Simulation summary

DFT-r2SCAN gives the (211) surface of CaTb2S4 [I-42d] a surface energy per unit area of 0.76 J/m².
DFT-r2SCAN predicts that the (111) surface of Rb2HgH4 [Cmcm] (remark: perhaps lowered by a distortion) has a surface energy per unit area of 0.22 J/m².